{"formula": "Mg4La2AuAg", "sg": "Amm2", "case": "(110) surface, 6.0 Å film", "xc": "TM", "remark": "doubtful", "mean density of states in a window of roughly ±0.2 eV centred on EF [states/eV per atom]": 0.842}
{"formula": "Ni3P", "sg": "Cmcm", "case": "(001) surface, 6.6 Å film", "xc": "r2SCAN+rVV10", "mean density of states in a window of roughly ±0.2 eV centred on EF [states/eV per atom]": 0.686}
{"formula": "Cu3Au-type MnPt3 (311)", "case": "thickness t = 5.8 Å", "xc": "PBEsol+SOC", "mean density of states in a window of roughly ±0.2 eV centred on EF [states/eV per atom]": 1.055, "largest on-site spin moment [Bohr magnetons]": 3.912, "highest atom-resolved orbital moment mL in absolute value [Bohr magnetons]": 0.044}
{"formula": "SrMgAg5 intermetallic", "sg": "No. 119", "case": "(100) surface, thickness t = 10.8 Å", "xc": "HISS", "mean density of states in a window of roughly ±0.2 eV centred on EF [states/eV per atom]": 0.349}
{"formula": "cobalt germanide (CoGe2)", "case": "thin film exposing the (100) face, approximately 7 Å thick", "xc": "HSE06", "mean density of states in a window of roughly ±0.2 eV centred on EF [states/eV per atom]": 0.415}
{"formula": "HfTa4Ir5", "sg": "P4/mmm", "case": "(110) surface, 6.1 Å film", "xc": "r2SCAN", "mean density of states in a window of roughly ±0.2 eV centred on EF [states/eV per atom]": 0.814}
{"formula": "MgZnIn intermetallic", "sg": "No. 187", "case": "(11-20) surface, thickness t = 6.9 Å", "xc": "HSE06", "remark": "doubtful", "mean density of states in a window of roughly ±0.2 eV centred on EF [states/eV per atom]": 0.401}
{"formula": "Mn4Co3Ni intermetallic", "sg": "No. 123", "case": "(110) surface, thickness t = 6.0 Å", "xc": "r2SCAN", "mean density of states in a window of roughly ±0.2 eV centred on EF [states/eV per atom]": 0.477, "spin polarisation near the Fermi level [%]": -8.57, "largest on-site spin moment [Bohr magnetons]": 3.849}